Within PBEsol on r2SCAN+rVV10 geometries, (001)-oriented polar orthorhombic Hf0.5Zr0.5O2 (space group Pca2_1) between short-circuited (110)-oriented molybdenum electrodes (8 cation planes thick, ordered alloy, bcc Mo strained to fit the film, abrupt single-domain model, polarization counted from cubic fluorite, with La in place of all the outermost cations and 1/2 O removed for each outermost cation at its top interface, at the bottom electrode) (remark: the same calculation in r2SCAN+rVV10 missed its lab check; includes any change in the interface's bonding) is found to have a change in the electron barrier on polarization switching (pointing away from the electrode minus toward it) of 0.09 eV.
a polar Pca2_1 Hf0.5Zr0.5O2(001) slab between the Ti faces of two TiN(111) electrodes shorted together (8 cation planes thick, ordered alloy, rock-salt TiN strained to fit the film, abrupt single-domain model, polarization counted from cubic fluorite, with Nb in place of all the outermost cations and 1/2 O added for each outermost cation at its top interface, at the top electrode) was studied in LDA on r2SCAN+rVV10 geometries (remark: the same calculation in r2SCAN+rVV10 missed its lab check; includes any change in the interface's bonding), where its change in the electron barrier on polarization switching (pointing away from the electrode minus toward it) equals 0.31 eV.